First-principles data

1. Cd2GeSn3Se6 in C2/m: HISS (remark: doubtful: the cell and its end members may not have kept one structure) energy of mixing from CdSnSe2 and GeSnSe2 in the P4/mmm structure 4.873 meV/atom